Computed values

VAl [P21/m] | HSE06 | density of states within about 0.2 eV of the Fermi level 0.374 states/eV per atom | mean Fermi velocity 4.223 10⁵ m/s
GaZn$_{2}$Ti$_{3}$ [P4/mmm], -0.75% equibiaxial strain in (001) | PBEsol | density of states within about 0.2 eV of the Fermi level 0.943 states/eV per atom | energy relative to the unstrained cell 0.733 meV/atom | mean in-plane stress, positive in tension -1.096 GPa
AlZr$_{2}$ [P$\bar{6}$2m] | r2SCAN+rVV10 | density of states within about 0.2 eV of the Fermi level 0.751 states/eV per atom
GaTi$_{2}$N [R$\bar{3}$m], +1.5% shear, axes [1$\bar{1}$00] and [0001] | TM | density of states within about 0.2 eV of the Fermi level 0.404 states/eV per atom | mean Fermi velocity 3.527 10⁵ m/s | energy relative to the unstrained cell 1.107 meV/atom | shear stress 1.758 GPa
TiMoS3Se [P3m1], +1.5% uniaxial strain along [11-20] | r2SCAN+rVV10 | density of states within about 0.2 eV of the Fermi level 0.358 states/eV per atom
GaCoS [Pmn2$_{1}$], cell parameters taken from IrGaS | r2SCAN | density of states within about 0.2 eV of the Fermi level 0.484 states/eV per atom
IrZr$_{2}$ [I4/mcm] | WC | density of states within about 0.2 eV of the Fermi level 1.099 states/eV per atom
Mo2H [C2/m], on the lattice of V2H | HSEsol | density of states within about 0.2 eV of the Fermi level 0.520 states/eV per atom | mean Fermi velocity 6.700 10⁵ m/s
GaNbSc$_{2}$C [P4/mmm] | r2SCAN | density of states within about 0.2 eV of the Fermi level 0.558 states/eV per atom
CoTeI [Pmmn], at 1 GPa | rVV10 | density of states within about 0.2 eV of the Fermi level 0.547 states/eV per atom
AlTi$_{2}$C MAX phase | PBEsol | density of states within about 0.2 eV of the Fermi level 0.333 states/eV per atom
BiIn$_{4}$ [P$\bar{3}$m1], uniaxial strain ∥ [1$\bar{1}$00]: +1.6% | LDA | density of states within about 0.2 eV of the Fermi level 0.417 states/eV per atom | energy relative to the unstrained cell 0.598 meV/atom | uniaxial stress, positive in tension 0.452 GPa
LaSc3S4 [Pm-3m] | HSE06 | density of states within about 0.2 eV of the Fermi level 0.469 states/eV per atom
Au$_{2}$PtY [P4/mmm] | PBEsol | density of states within about 0.2 eV of the Fermi level 0.668 states/eV per atom | mean Fermi velocity 4.629 10⁵ m/s
ZnPdCa$_{4}$ [P4/mmm] | HSE06 | density of states within about 0.2 eV of the Fermi level 0.599 states/eV per atom
Al$_{2}$Mg$_{6}$N [Fm$\bar{3}$m], cell parameters taken from Mg$_{6}$In$_{2}$N | r2SCAN+SOC | density of states within about 0.2 eV of the Fermi level 0.430 states/eV per atom